Calculated properties

Q: What does DFT (PBEsol) give for the (321) surface of Zr2Ge in I4/mcm, tetragonal?
A: The surface energy γ is 2.18 J/m^2.

Task: estimate the r²SCAN+rVV10 result for the (012) surface of Ba3Bi5 in Fdd2, orthorhombic.
Answer: surface energy γ 0.51 J/m^2

Q: What does DFT (r2SCAN) give for the (11-21) surface of BaAg3Cd2 in P6/mmm, hexagonal?
A: The surface energy γ is 0.66 J/m^2.

Task: estimate the DFT (LDA) result for the (10-14) surface of pilsenite (Bi4Te3) in R-3m.
Answer: surface energy γ 0.48 J/m^2

Q: What does r²SCAN+U give for the (210) surface of KNiPO4 in Pna2_1, orthorhombic (remark: perhaps lowered by a distortion)?
A: The surface energy γ is 0.58 J/m^2.

Task: estimate the DFT (r2SCAN) result for the (100) surface of LiMgAg3 in P21/m.
Answer: surface energy γ 0.93 J/m^2

Task: estimate the DFT (r2SCAN) result for the (11-20) surface of Ba2LaSbO6 in R-3.
Answer: surface energy γ 1.02 J/m^2

Q: What does r²SCAN+rVV10 give for the (001) surface of Mg3Bi2Te in C2/m?
A: The surface energy γ is 0.36 J/m^2.

Q: What does r²SCAN+rVV10 give for the (211) surface of Sr2AlSbO6 in I4/m, tetragonal (remark: may be polar)?
A: The surface energy γ is 1.76 J/m^2.

Q: What does DFT (r2SCAN) give for the (20-21) surface of NaRh6As4 in P-6m2?
A: The surface energy γ is 1.26 J/m^2.

Q: What does DFT (r2SCAN) give for the (111) surface of pyrochlore La2Ti2O7 in Fd-3m, cubic (remark: may be polar)?
A: The surface energy γ is 1.14 J/m^2.

Task: estimate the r²SCAN+rVV10 result for the (102) surface of La2Te in Pnma, orthorhombic.
Answer: surface energy γ 0.80 J/m^2